Compound & Case & Theory & Remark & Result \\
\hline
O vacancy near the interface of HfO$_{2}$/SiO$_{2}$ on Si(001) & 4.5 Å into the amorphous HfO2 from interface 2, the first interface of SiO2 with HfO2, at a site bonded to 3 Hf & HSE & one site in one model & net spin polarization N↑ − N↓ in charge state +1 1 Bohr magnetons; shortest Hf-Hf distance across the vacancy in charge state +1 3.80 Å; maximum Hirshfeld spin moment on a single atom (Hf), charge state +1 0.46 Bohr magnetons \\
amorphous SiO2 with 4.1 OH per nm² & reaction OH* + toluidine → C7H8N* + H2O (toluidine = p-toluidine), 1.45 nm² cell & r²SCAN+rVV10 & this method missed its lab check on barriers; one patch of a glass that a learned potential made; the slab has a lower form & surface reaction barrier starting from the adsorbed state 1.71 eV; apparent barrier (transition state vs. separated reactants) 0.57 eV \\